ωB97M-V//ωB97X-D3(BJ) gives gaseous AlF3(SMe2) (name: (dimethyl sulfide)trifluoroaluminium) a contribution of sulfur 3p atomic orbitals to the molecular orbital holding the excess electron in the dissociated anion of 89 %, a contribution of hydrogen 1s atomic orbitals to the molecular orbital holding the excess electron in the dissociated anion of 5 % and an RMS radius of the excess-electron orbital in the fragmented anion of 1.5 Å.
ωB97M-V//ωB97X-D3(BJ) predicts that gaseous InH3(SMe2) (name: (dimethyl sulfide)trihydridoindium) has a contribution of sulfur 3p atomic orbitals to the molecular orbital holding the excess electron in the dissociated anion of 84 %, a contribution of hydrogen 1s atomic orbitals to the molecular orbital holding the excess electron in the dissociated anion of 13 % and an RMS radius of the excess-electron orbital in the fragmented anion of 1.8 Å.
ωB97M-V//ωB97X-D3(BJ) gives gaseous BF3(SMe2) (name: (dimethyl sulfide)trifluoroboron) a contribution of sulfur 3p atomic orbitals to the molecular orbital holding the excess electron in the dissociated anion of 89 %, a contribution of hydrogen 1s atomic orbitals to the molecular orbital holding the excess electron in the dissociated anion of 5 % and an RMS radius of the excess-electron orbital in the fragmented anion of 1.5 Å.
ωB97M-V//ωB97X-D3(BJ) predicts that gaseous AlMe3(SMe2) (name: (dimethyl sulfide)trimethylaluminium) has a contribution of sulfur 3p atomic orbitals to the molecular orbital holding the excess electron in the dissociated anion of 77 %, a contribution of carbon 2p atomic orbitals to the molecular orbital holding the excess electron in the dissociated anion of 16 %, a contribution of hydrogen 1s atomic orbitals to the molecular orbital holding the excess electron in the dissociated anion of 4 % and an RMS radius of the excess-electron orbital in the fragmented anion of 2.0 Å.